## Rh in Fm-3m, In migration by the vacancy mechanism, path: the lowest for long-range travel, on Rh's site, paired with a vacancy of Rh
r²SCAN results
remark: the same calculation in PBEsol missed its lab check
lowest eigenvalue of the saddle-point elastic dipole tensor relative to the orientation-averaged ground state (positive for lattice expansion): -1.6 eV
middle principal value of the elastic dipole difference between the transition state and the orientational average of the ground state, positive for expansion: 3.1 eV
maximum eigenvalue of the elastic dipole difference P_saddle − ⟨P_gs⟩, with ⟨ ⟩ the average over orientations (positive = expansive): 14.1 eV

## cubic yttrium oxide in Ia3̄, interstitial Ge diffusion, path: the lowest for long-range travel, charge +4
PBEsol results
remark: not checked against measurements
lowest eigenvalue of the saddle-point elastic dipole tensor relative to the orientation-averaged ground state (positive for lattice expansion): -15.3 eV
middle principal value of the elastic dipole difference between the transition state and the orientational average of the ground state, positive for expansion: -5.5 eV
maximum eigenvalue of the elastic dipole difference P_saddle − ⟨P_gs⟩, with ⟨ ⟩ the average over orientations (positive = expansive): 4.4 eV

## diamond-cubic Ge in Fd-3m, Cr migration by the interstitial mechanism, path: the lowest for long-range travel, charge +1
r²SCAN results
remark: this method missed its lab check
lowest eigenvalue of the saddle-point elastic dipole tensor relative to the orientation-averaged ground state (positive for lattice expansion): 0.9 eV
middle principal value of the elastic dipole difference between the transition state and the orientational average of the ground state, positive for expansion: 3.3 eV
maximum eigenvalue of the elastic dipole difference P_saddle − ⟨P_gs⟩, with ⟨ ⟩ the average over orientations (positive = expansive): 3.3 eV

## monoclinic hafnium oxide in P2₁/c, interstitial N diffusion, path: the lowest for long-range travel within one plane, charge +3
HSE06 results
remark: not checked against measurements
lowest eigenvalue of the saddle-point elastic dipole tensor relative to the orientation-averaged ground state (positive for lattice expansion): 1.4 eV
middle principal value of the elastic dipole difference between the transition state and the orientational average of the ground state, positive for expansion: 5.4 eV
maximum eigenvalue of the elastic dipole difference P_saddle − ⟨P_gs⟩, with ⟨ ⟩ the average over orientations (positive = expansive): 14.7 eV

## W (tungsten), interstitial B diffusion, path: the lowest for long-range travel
r²SCAN results
remark: the same calculation in PBEsol missed its lab check
lowest eigenvalue of the saddle-point elastic dipole tensor relative to the orientation-averaged ground state (positive for lattice expansion): -12.1 eV
middle principal value of the elastic dipole difference between the transition state and the orientational average of the ground state, positive for expansion: 8.8 eV
maximum eigenvalue of the elastic dipole difference P_saddle − ⟨P_gs⟩, with ⟨ ⟩ the average over orientations (positive = expansive): 8.8 eV

## InGaZnO4 in P2/m, Be migration by the interstitial mechanism, with its cations ordered, path: the lowest for long-range travel along one line, charge +2
r²SCAN results
remark: a rival form or path lies close; not checked against measurements
lowest eigenvalue of the saddle-point elastic dipole tensor relative to the orientation-averaged ground state (positive for lattice expansion): -1.2 eV
middle principal value of the elastic dipole difference between the transition state and the orientational average of the ground state, positive for expansion: 5.9 eV
maximum eigenvalue of the elastic dipole difference P_saddle − ⟨P_gs⟩, with ⟨ ⟩ the average over orientations (positive = expansive): 6.3 eV

## beta-silicon nitride, interstitial Pt diffusion, path: the lowest for long-range travel along one line, charge 0
HSE06 results
remark: not checked against measurements
lowest eigenvalue of the saddle-point elastic dipole tensor relative to the orientation-averaged ground state (positive for lattice expansion): -6.5 eV
middle principal value of the elastic dipole difference between the transition state and the orientational average of the ground state, positive for expansion: -0.9 eV
maximum eigenvalue of the elastic dipole difference P_saddle − ⟨P_gs⟩, with ⟨ ⟩ the average over orientations (positive = expansive): 6.7 eV

## 4H-silicon carbide, interstitial As diffusion, path: the lowest for long-range travel within one plane, charge +3
HSE06 results
remark: not checked against measurements
lowest eigenvalue of the saddle-point elastic dipole tensor relative to the orientation-averaged ground state (positive for lattice expansion): -23.3 eV
middle principal value of the elastic dipole difference between the transition state and the orientational average of the ground state, positive for expansion: -16.8 eV
maximum eigenvalue of the elastic dipole difference P_saddle − ⟨P_gs⟩, with ⟨ ⟩ the average over orientations (positive = expansive): -7.1 eV

## Cu in Fm-3m, Ni migration by the vacancy mechanism, path: the lowest for long-range travel, on Cu's site, paired with a vacancy of Cu
r²SCAN results
remark: a rival form or path lies close; the same calculation in PBEsol missed its lab check
lowest eigenvalue of the saddle-point elastic dipole tensor relative to the orientation-averaged ground state (positive for lattice expansion): -0.4 eV
middle principal value of the elastic dipole difference between the transition state and the orientational average of the ground state, positive for expansion: -0.4 eV
maximum eigenvalue of the elastic dipole difference P_saddle − ⟨P_gs⟩, with ⟨ ⟩ the average over orientations (positive = expansive): 6.0 eV

## C54 TiSi2 in Fddd, Cr migration by the vacancy mechanism, path: the lowest for long-range travel along one line, on Ti's site, paired with a vacancy of Ti
PBEsol results
remark: a rival form or path lies close; not checked against measurements
lowest eigenvalue of the saddle-point elastic dipole tensor relative to the orientation-averaged ground state (positive for lattice expansion): -2.7 eV
middle principal value of the elastic dipole difference between the transition state and the orientational average of the ground state, positive for expansion: 8.9 eV
maximum eigenvalue of the elastic dipole difference P_saddle − ⟨P_gs⟩, with ⟨ ⟩ the average over orientations (positive = expansive): 18.2 eV

## GaN (gallium nitride), interstitial Sn diffusion, path: the lowest for long-range travel within one plane, charge +2
PBEsol results
remark: a rival form or path lies close; not checked against measurements
lowest eigenvalue of the saddle-point elastic dipole tensor relative to the orientation-averaged ground state (positive for lattice expansion): -9.7 eV
middle principal value of the elastic dipole difference between the transition state and the orientational average of the ground state, positive for expansion: -1.4 eV
maximum eigenvalue of the elastic dipole difference P_saddle − ⟨P_gs⟩, with ⟨ ⟩ the average over orientations (positive = expansive): 8.7 eV

## Ag in Fm-3m, Ru migration by the vacancy mechanism, path: the lowest for long-range travel, on Ag's site, paired with a vacancy of Ag
RPBE results
remark: a rival form or path lies close; the same calculation in PBEsol missed its lab check
lowest eigenvalue of the saddle-point elastic dipole tensor relative to the orientation-averaged ground state (positive for lattice expansion): 0.2 eV
middle principal value of the elastic dipole difference between the transition state and the orientational average of the ground state, positive for expansion: 0.2 eV
maximum eigenvalue of the elastic dipole difference P_saddle − ⟨P_gs⟩, with ⟨ ⟩ the average over orientations (positive = expansive): 6.3 eV

## MnP-type NiSi in Pnma, Al migration by the vacancy mechanism, path: the lowest for long-range travel along one line, on Ni's site, paired with a vacancy of Ni
PBEsol results
remark: a rival form or path lies close; not checked against measurements
lowest eigenvalue of the saddle-point elastic dipole tensor relative to the orientation-averaged ground state (positive for lattice expansion): -0.8 eV
middle principal value of the elastic dipole difference between the transition state and the orientational average of the ground state, positive for expansion: 7.7 eV
maximum eigenvalue of the elastic dipole difference P_saddle − ⟨P_gs⟩, with ⟨ ⟩ the average over orientations (positive = expansive): 16.4 eV

## C (carbon) in Fd3̄m, interstitial S diffusion, path: the lowest for long-range travel, charge 0
HSE06 results
remark: the same calculation in r2SCAN missed its lab check
lowest eigenvalue of the saddle-point elastic dipole tensor relative to the orientation-averaged ground state (positive for lattice expansion): -22.9 eV
middle principal value of the elastic dipole difference between the transition state and the orientational average of the ground state, positive for expansion: -11.8 eV
maximum eigenvalue of the elastic dipole difference P_saddle − ⟨P_gs⟩, with ⟨ ⟩ the average over orientations (positive = expansive): 46.5 eV

## GaP (gallium phosphide), interstitial Mg diffusion, path: the lowest for long-range travel, charge +2
HSE06 results
remark: not checked against measurements
lowest eigenvalue of the saddle-point elastic dipole tensor relative to the orientation-averaged ground state (positive for lattice expansion): -2.6 eV
middle principal value of the elastic dipole difference between the transition state and the orientational average of the ground state, positive for expansion: 3.7 eV
maximum eigenvalue of the elastic dipole difference P_saddle − ⟨P_gs⟩, with ⟨ ⟩ the average over orientations (positive = expansive): 3.7 eV

## HfZrO4 in Pc, S migration by the interstitial mechanism, an ordered alloy, path: the lowest for long-range travel along one line, charge +2
HSE06 results
remark: a rival form or path lies close; not checked against measurements
lowest eigenvalue of the saddle-point elastic dipole tensor relative to the orientation-averaged ground state (positive for lattice expansion): -2.1 eV
middle principal value of the elastic dipole difference between the transition state and the orientational average of the ground state, positive for expansion: 10.0 eV
maximum eigenvalue of the elastic dipole difference P_saddle − ⟨P_gs⟩, with ⟨ ⟩ the average over orientations (positive = expansive): 22.4 eV

## hcp titanium, vacancy-mediated Sn diffusion on the Ti sublattice, path: the lowest for long-range travel within one plane
RPBE results
remark: a rival form or path lies close; the same calculation in PBEsol missed its lab check
lowest eigenvalue of the saddle-point elastic dipole tensor relative to the orientation-averaged ground state (positive for lattice expansion): -5.7 eV
middle principal value of the elastic dipole difference between the transition state and the orientational average of the ground state, positive for expansion: -1.1 eV
maximum eigenvalue of the elastic dipole difference P_saddle − ⟨P_gs⟩, with ⟨ ⟩ the average over orientations (positive = expansive): 4.1 eV

## Al (aluminum), interstitial B diffusion, path: the lowest for long-range travel
PBEsol results
remark: this method missed its lab check
lowest eigenvalue of the saddle-point elastic dipole tensor relative to the orientation-averaged ground state (positive for lattice expansion): -3.0 eV
middle principal value of the elastic dipole difference between the transition state and the orientational average of the ground state, positive for expansion: -0.3 eV
maximum eigenvalue of the elastic dipole difference P_saddle − ⟨P_gs⟩, with ⟨ ⟩ the average over orientations (positive = expansive): 10.3 eV

## GaAs (gallium arsenide), interstitial Al diffusion, path: the lowest for long-range travel, charge +1
PBEsol results
remark: a rival form or path lies close; the same calculation in r2SCAN missed its lab check
lowest eigenvalue of the saddle-point elastic dipole tensor relative to the orientation-averaged ground state (positive for lattice expansion): -0.7 eV
middle principal value of the elastic dipole difference between the transition state and the orientational average of the ground state, positive for expansion: -0.7 eV
maximum eigenvalue of the elastic dipole difference P_saddle − ⟨P_gs⟩, with ⟨ ⟩ the average over orientations (positive = expansive): 8.0 eV

## anatase (titanium dioxide), interstitial F diffusion, path: the lowest for long-range travel within one plane, charge +1
r²SCAN results
remark: a rival form or path lies close; not checked against measurements
lowest eigenvalue of the saddle-point elastic dipole tensor relative to the orientation-averaged ground state (positive for lattice expansion): -0.1 eV
middle principal value of the elastic dipole difference between the transition state and the orientational average of the ground state, positive for expansion: 0.7 eV
maximum eigenvalue of the elastic dipole difference P_saddle − ⟨P_gs⟩, with ⟨ ⟩ the average over orientations (positive = expansive): 3.4 eV

## CuAu-I ordered InGaAs₂ in P4̄m2, interstitial Zr diffusion, an ordered alloy, path: the lowest for long-range travel within one plane, charge +2
r²SCAN results
remark: not checked against measurements
lowest eigenvalue of the saddle-point elastic dipole tensor relative to the orientation-averaged ground state (positive for lattice expansion): -6.0 eV
middle principal value of the elastic dipole difference between the transition state and the orientational average of the ground state, positive for expansion: -3.2 eV
maximum eigenvalue of the elastic dipole difference P_saddle − ⟨P_gs⟩, with ⟨ ⟩ the average over orientations (positive = expansive): -0.2 eV

## A-type lanthanum oxide, interstitial Sn diffusion, path: the lowest for long-range travel within one plane, charge 0
HSE06 results
remark: not checked against measurements
lowest eigenvalue of the saddle-point elastic dipole tensor relative to the orientation-averaged ground state (positive for lattice expansion): -10.1 eV
middle principal value of the elastic dipole difference between the transition state and the orientational average of the ground state, positive for expansion: -5.3 eV
maximum eigenvalue of the elastic dipole difference P_saddle − ⟨P_gs⟩, with ⟨ ⟩ the average over orientations (positive = expansive): 15.3 eV

## alpha-alumina, interstitial C diffusion, path: the lowest for long-range travel, charge -2
HSE06 results
remark: not checked against measurements
lowest eigenvalue of the saddle-point elastic dipole tensor relative to the orientation-averaged ground state (positive for lattice expansion): -9.1 eV
middle principal value of the elastic dipole difference between the transition state and the orientational average of the ground state, positive for expansion: 7.0 eV
maximum eigenvalue of the elastic dipole difference P_saddle − ⟨P_gs⟩, with ⟨ ⟩ the average over orientations (positive = expansive): 17.7 eV

## Ru (ruthenium), vacancy-mediated Cu diffusion on the Ru sublattice, path: the lowest for long-range travel
PBEsol results
remark: this method missed its lab check
lowest eigenvalue of the saddle-point elastic dipole tensor relative to the orientation-averaged ground state (positive for lattice expansion): -1.3 eV
middle principal value of the elastic dipole difference between the transition state and the orientational average of the ground state, positive for expansion: -0.4 eV
maximum eigenvalue of the elastic dipole difference P_saddle − ⟨P_gs⟩, with ⟨ ⟩ the average over orientations (positive = expansive): 12.0 eV